Computed values

PBEsol+SOC predicts that NaLi2AcP2 in P-3m1, no. 164 has a calculated band gap of 0.8 eV.
GGA-PBEsol gives YIrAl in P-62m, no. 189 a resistivity from phonons at 300 K (in the basal plane) of 106.2 μΩ cm, a resistivity from phonons at 300 K (along c) of 46.60 μΩ cm, an electron-phonon coupling constant λ of 0.735 and an electrons' mean free path at 300 K of 2.796 nm.
GGA-PBEsol predicts that TiWCrC3 in P3m1 has a net moment of 0.3 μB per atom.
vdW-DF3-opt1 gives Hf3S4Se2 in P31m, no. 157 a calculated band gap of 0.7 eV.
GGA-PBEsol predicts that Ag4In3SnSb4 in Pm (remark: doubtful: the k-mesh, or the interpolation on it, may be too coarse) has a lattice constant a of 6.878 Å, a lattice constant b of 5.804 Å and a lattice constant c of 6.880 Å.
r2SCAN-L gives Ir2ZnGe in P4/mmm an energy of formation of -0.2 eV per atom.
vdW-DF-cx gives Ti2MnB6 in R-3m a net moment of 0.3 μB per atom.
GGA-PBEsol gives Ti2Pt2InSb in I-42d (remark: without LO-TO splitting) a top optical phonon of 262 cm⁻¹.